DFT results

RPBE at r²SCAN's lattice run on quartz (SiO2) (P3_221, #154), N replacing O (N_O), charge -1, C1 symmetry, local vibrational mode: the only one, an asymmetric Si-N-Si stretch (remark: its lab check passed, but had no case like this) finished: harmonic wavenumber ν̃ = 1277 cm⁻¹
r2SCAN run on 4H-SiC, As replacing Si next to a C-on-Si antisite (As_Si–C_Si), 4H polytype, charge +1, C1 symmetry, local vibrational mode: the 4th highest of 6 found about its light atoms, mostly of atoms other than the defect's C, in a phonon gap (remark: its lab check passed, but had no case like this; the defect has a further local mode, which wasn't calculated) finished: harmonic wavenumber ν̃ = 698 cm⁻¹, ω_harm (¹²C → ¹³C at the defect's C) = 695 cm⁻¹
r²SCAN+rVV10 run on β-Si3N4(0001) with NH2 and NH coverages of 6.0 and 6.0 nm⁻², band of the N-H stretch of weakly hydrogen-bonded NH bonded to two Si (one mode per cell) at the reacting site before the step N-MoF5* + NH3 → N-MoF4(NH2)* + HF (earlier: MoF6 binds at N-H and loses F as HF; one surface proton had also moved), 1.5 nm² per periodic cell (remark: such values missed their lab check in r2SCAN+rVV10) finished: band position (harmonic approximation) = 3358 cm⁻¹, harmonic freq. (deuterated, H → D) = 2454 cm⁻¹
rev-vdW-DF2 run on bare Si(001)-2×1, band of the rock of GeH3 bonded to Ge (2 modes per cell) at the reacting site after the step GeH4(g) → GeH3* + H* (at neighbouring atoms of two dimers in one row (bare Si and bare Ge)), 2.4 nm² per periodic cell (remark: the product may have lower forms) finished: intensity-weighted average harmonic wavenumber = 440 cm⁻¹